* hydrogen-passivated silicon (001) 2×1 surface at −3.0% strain parallel to the surface, reaction H* + H* → H2(g) (recombinative desorption) at neighbouring atoms of two dimers in one row (Si-H and Si-H), lateral cell area of 2.22 nm²: rev-vdW-DF2//r²SCAN+rVV10 (remark: r2SCAN+rVV10 missed its lab check on barriers) E_act 2.11 eV, reverse activation energy from the adsorbed products -0.09 eV, E_a,overall incl. desorption (largest energy increase from any state to a later one) 2.28 eV